Within r2SCAN+U, orthorhombic TlCo2F6 (space group Imma) is found to have a calculated density of 5.32 g/cm^3 and an energy above the convex hull of competing phases of 60 meV atom⁻¹.

ThTaO4Cl (space group P-1) was studied in DFT (r2SCAN), where its calculated density equals 6.64 g/cm^3, its energy above the convex hull of competing phases equals 64 meV atom⁻¹ and its E_coh per atom equals 7.07 eV/atom.